Task: estimate the HSE06 hybrid DFT result for interstitial Ga atom in the vicinity of the a-HfO$_{2}$/a-In$_{3}$GaZn$_{2}$O$_{8}$ interface (0.1 Å into the amorphous HfO2 from interface 2, bonded to 5 O at charge +3) (remark: one site in one model; shallow levels aren't counted; includes a wider rearrangement of the stack).
Answer: q for E$_{VBM}$ ≤ E$_{F}$ ≤ E$_{CBM}$ in a-In$_{3}$GaZn$_{2}$O$_{8}$ 3 e